Calculated properties

Calculations on Ta3SbO10 (Pmm2) with PET-MAD-S 1.6 (machine-learned potential) yield a volume of 14 Å³/atom.
Calculations on La5YO9 (P3m1) ((11-20) in-plane biaxial strain of +1.5%) with PBE yield an energy relative to the unstrained cell of 3.017 meV/atom and a mean in-plane stress, positive in tension of 2.013 GPa.
Calculations on Bi2Sb2S3Te3 (R3m) with r²SCAN+D3(BJ) yield a hole mass (harmonic mean over directions) of 0.424 m_e.
Calculations on Fe2Co2N (P4/mmm) (at p = 5 GPa) with vdW-DF-C09 yield a theoretical band gap of 0.0 eV.
With optB86b-vdW, we obtain for MnHg2S3 (I-4m2) (remark: doubtful: it includes the strain energy of another functional's geometry) a formation energy of -0.3 eV/atom.
With LAK, we obtain for CaNbO2S (P4/mmm) a formation energy of -2.4 eV/atom.
With PBE, we obtain for Co2Ag (I4/mcm) a magnetic moment of 1.1 μB/atom.
With PBEsol, we obtain for LaYAl2Se6 (R32) a density of 5.503 g/cm³, a mean distance to the nearest neighbour of 2.588 Å, a lattice constant a of 7.080 Å, a lattice constant c of 15.76 Å and a mean distance from the Se site to its 2 nearest neighbours of 2.524 Å.